DFT results

HISS predicts that a (100)-oriented CaCs<sub>2</sub>I<sub>4</sub> surface [I4/mmm, no. 139] (15.1-Å-thick slab) has a theoretical bandgap of 4.87 eV.